DFT results

| formula | system | theory | remark | result |
|---|---|---|---|---|
| interstitial H in amorphous In-Ga-Sn oxide (In:Ga:Sn = 4:1:1) | Fermi level at the conduction band minimum, against ½H2 | HISS | a learned potential made the glass; not checked against measurements | sample-to-sample standard deviation of E$_{form}$ at the most favourable site, charge state +1 0.08 eV; std. dev. over samples of E$_{form}$ at the lowest-energy site (charge -1, hydride sites only at charge -1) 0.20 eV |
| O-vacancy defect in a-In-Ga-Zn-O of metal composition In:Ga:Zn = 1:1:4 (atomic) | Fermi energy at E$_{C}$, chemical potential set by ½O$_{2}$ | HSE06 (relaxed in HSE06) | a learned potential made the glass; not checked against measurements | sample-to-sample standard deviation of E$_{form}$ at the most favourable site, charge state +2 0.19 eV |
| interstitial hydrogen in amorphous indium tin oxide (In:Sn = 5:1) | Fermi energy at E$_{C}$, chemical potential set by ½H$_{2}$ | DFT-HSE06 | a learned potential made the glass; not checked against measurements | sample-to-sample standard deviation of E$_{form}$ at the most favourable site, charge state +1 0.08 eV; std. dev. over samples of E$_{form}$ at the lowest-energy site (charge -1, hydride sites only at charge -1) 0.30 eV |
| interstitial H in amorphous In-W oxide (In:W = 14:1) | Fermi level at the conduction band minimum, against ½H2 | DFT-r2SCAN | a learned potential made the glass; not checked against measurements; single trapped electrons weren't searched, and may be lower in hybrids | sample-to-sample standard deviation of E$_{form}$ at the most favourable site, charge state +1 0.17 eV; std. dev. over samples of E$_{form}$ at the lowest-energy site (charge -1, hydride sites only at charge -1) 0.17 eV |